Computed values

When zinc blende GaN with Li on 2.08% of the cation sites and Zr on 4.17% of the cation sites (stress-free, one quasi-random Ga45Zr2LiN48 cell) is calculated with r2SCAN (remark: not checked against measurements), the unit-cell parameter a is 4.522 Å.